Calculated properties

- Ba3SrN4Cl2 (P1, #1): HSE density of states within about 0.2 eV of the Fermi energy 0.135 states/eV per atom
- In2Al3As5 (R-3m, #166): DFT-LDA computed band gap Eg 0.00 eV
- Nb8Cr (I4/mmm, #139): r²SCAN density of states within about 0.2 eV of the Fermi energy 1.313 states/eV per atom
- Hg2GeTe4 (I-42m, #121): rev-vdW-DF2 (remark: doubtful: the gap is so narrow that the bands may be inverted) electron band mass 0.05 m_e